Simulation summary

compound & case & theory & remark & thermochemical threshold energy at 0 K [eV] \\
\hline
the gas-phase dissociative electron attachment e⁻ + Ru(EtCp)(dmpd) → Ru(dmpd)⁻ + EtCp & dmpd: 2,4-dimethylpentadienyl & B2GP-PLYP-D3(BJ)//ωB97X-D3(BJ) & not checked against measurements & 5.19 \\
dissociative electron attachment to gas-phase SiF3 yielding F⁻ and SiF2 & - & CCSD(T)//ωB97X-D3(BJ) & not checked against measurements & 1.16 \\